First-principles data

According to DFT (r2SCAN), ZrVAs (P21/m) has a ρλ product along the least favorable axis of 90.2 ×10⁻¹⁶ Ω m². At the DFT (r2SCAN) level, IrYbGe3 (I4mm) shows a ρλ product along the least favorable axis of 23.1 ×10⁻¹⁶ Ω m². According to r²SCAN+rVV10, BaGe2Te4 (I4/m) has a ρλ product along the least favorable axis of 62.9 ×10⁻¹⁶ Ω m². According to DFT (r2SCAN), Zn3AuNa2 (R-3m) has a ρλ product along the least favorable axis of 11.4 ×10⁻¹⁶ Ω m². According to DFT (r2SCAN), CrTi2Si2 (P4/mbm) has a ρλ product along the least favorable axis of 24.2 ×10⁻¹⁶ Ω m² and a current spin polarisation P of 0.0 %. According to DFT (r2SCAN), SnCu4Y2Ge3 (P-4m2) has a ρλ product along the least favorable axis of 26.4 ×10⁻¹⁶ Ω m². According to DFT (r2SCAN), AcRh2Si (Cmcm) has a ρλ product along the least favorable axis of 33.0 ×10⁻¹⁶ Ω m². At the DFT (r2SCAN) level, Co2CaB2 (I4/mmm) shows a ρλ product along the least favorable axis of 66.0 ×10⁻¹⁶ Ω m².